Calculated properties

## SiH3Me adsorbed on α-cristobalite SiO2(101) with 4.9 single silanols per nm², coverage 0.61 × 10¹⁴ cm⁻², molecular state
r2SCAN+rVV10 results
shortest nonbonded distance from adsorbate H to surface H: 1.80 Å
largest change in Si-H bond length on adsorption: 0.010 Å
largest change in Si-C bond length on adsorption: -0.005 Å
largest change in C-H bond length on adsorption: 0.001 Å

## SiHMe3 adsorbed on 4H-SiC(0001), with one H on each top Si atom, coverage 1.02 × 10¹⁴ cm⁻², molecular state
r2SCAN+rVV10 results
shortest nonbonded distance from adsorbate H to surface H: 2.52 Å

## Hf(NEtMe)4 adsorbed on TiN(111), with a full layer of NH in the places of the next N, coverage 0.68 × 10¹⁴ cm⁻², molecular state
r2SCAN+rVV10 results
remark: an idealized termination
shortest nonbonded distance from adsorbate H to surface H: 2.04 Å
largest change in Hf-N bond length on adsorption: -0.014 Å
largest change in C-H bond length on adsorption: 0.010 Å

## SiHMe3 adsorbed on Si(111), with one H on each top Si atom, coverage 0.87 × 10¹⁴ cm⁻², molecular state
r2SCAN+rVV10 results
shortest nonbonded distance from adsorbate H to surface H: 2.46 Å